According to r2SCAN meta-GGA, wurtzite-type AlN with boron substituted on 12.5% of the cation sites (stress-free, one quasi-random Al42B6N48 cell) (remark: the same calculation in r2SCAN+rVV10 missed its lab check) has a k_t² of 4.1 %.
At the GGA-PBEsol level, wurtzite-type Al0.75Sc0.25N with yttrium substituted on 16.7% of the cation sites (stress-free, one quasi-random Al28Sc12Y8N48 cell) (remark: the same calculation in r2SCAN+rVV10 missed its lab check) shows a k_t² of 24.1 %.
At the GGA-PBEsol level, wurtzite-type Ga0.75Sc0.25N with lanthanum substituted on 16.7% of the cation sites (stress-free, one quasi-random Ga28Sc12La8N48 cell) (remark: not checked against measurements) shows a k_t² of 8.8 %.
According to GGA-PBEsol, P-doped wurtzite GaN (4.17% anion substitution) (stress-free, Ga48P2N46 cell) (remark: not checked against measurements) has a k_t² of 1.3 %.